* gas-phase dissociative electron attachment e⁻ + BMe2(NMe2) → BMe(NMe2)⁻ + CH3: r²SCAN-D4//ωB97X-D3(BJ) (remark: not checked against measurements) thermochemical threshold Eth(0 K) 4.25 eV
* dissociative (e,2e) reaction of gas-phase CFBr₂I leading to neutral CFBr₂ and the I⁺ ion: CCSD(T)//ωB97X-D3(BJ) thermochemical threshold Eth(0 K) 12.10 eV
* gas-phase dissociative electron attachment e⁻ + TiF4(NMe3) → TiF3(NMe3) + F⁻: ωB97M-V//ωB97X-D3(BJ) (remark: not checked against measurements) thermochemical threshold Eth(0 K) 1.91 eV
* gas-phase negative ion formation via e⁻ + VOCl₂ → VOCl + Cl⁻: ωB97M-V//ωB97X-D3(BJ) (remark: not checked against measurements; unsure, as CCSD(T) disagrees) thermochemical threshold Eth(0 K) 0.31 eV